Calculated properties

crystal, case, theory, remark, preferred charge state for a Fermi level at the valence band top of amorphous La2O3 [e], stable charge state at the CBM of amorphous La2O3 [e]
an O vacancy with added H near the interface of amorphous La2O3 on amorphous SiO2, 6.0 Å into the amorphous SiO2 from interface 1, HISS, one site in one model; shallow levels aren't counted; the passivant doesn't stay bonded at the defect; includes a wider rearrangement of the stack; its depth differs with its charge, 3, -1